Computed values

| crystal | symmetry | functional | remark | result |
|---|---|---|---|---|
| L12 CrPd3 | - | DFT-r2SCAN | - | ε_2 at 3 eV excluding the intraband (Drude) term 10; ε_2 at 5 eV excluding the intraband (Drude) term 7.6 |
| CePdSn | Pnma | DFT-r2SCAN | - | Ce 5d PDOS per atom integrated over occupied states 2.1; mean energy of the filled cerium 5d states measured from the Fermi level -2.18 eV; Ce 4f PDOS per atom integrated over occupied states 1.2; mean energy of the filled cerium 4f states measured from the Fermi level -0.33 eV; Pd 4d PDOS per atom integrated over occupied states 9.2; mean energy of the filled palladium 4d states measured from the Fermi level -3.14 eV |
| NaPtRhO4 | No. 74 | DFT-r2SCAN | - | zz component of the Na electric-field-gradient tensor in its principal axis system -0.123 ×10²¹ V/m²; electric field gradient asymmetry η at the sodium nucleus 0.91; abs(C_Q) for Na 0.310 MHz; highest zero-field quadrupole resonance frequency of the Na nuclei 0.175 MHz; zz component of the Rh electric-field-gradient tensor in its principal axis system 4.28 ×10²¹ V/m²; electric field gradient asymmetry η at the rhodium nucleus 0.44 |
| Ce3Sn | No. 221 | DFT-r2SCAN | - | Re ε_r at 633 nm wavelength -1.4; ε″(633 nm) 21 |
| C4H14O8P2Zn | No. 15 | r2SCAN+rVV10 | - | electron band mass 1.10 mₑ |
| YCu4Si2 | No. 65 | DFT-r2SCAN | metallic, and in good metals electrons carry most of the heat | K/μ 1.94; longitudinal sound velocity v_L 5.81 km/s; shear wave velocity 3.21 km/s; mean sound speed 3.58 km/s; Debye temperature 437 K; minimum phonon thermal conductivity 1.1 W/m·K |
| Ra2Ca2Bi2S | No. 139 | r2SCAN+rVV10 | - | electron DOS effective mass 0.33 mₑ; 300 K effective density of conduction-band states N_C 4.8e+18 cm^-3; CB1–CB2 separation 0.56 eV; effective mass (holes) 0.33 mₑ; hole DOS effective mass 0.81 mₑ; VB effective density of states at 300 K 1.8e+19 cm^-3 |
| Li2CaPbF8 | I-4 | DFT-r2SCAN | - | electron band mass 1.30 mₑ |